Computed values

orthorhombic tantala [Cmmm, orthorhombic], +1.6% equibiaxial strain in (001); GGA-PBE (remark: without LO-TO splitting); maximum zone-center phonon frequency (no LO-TO splitting): 774 cm-1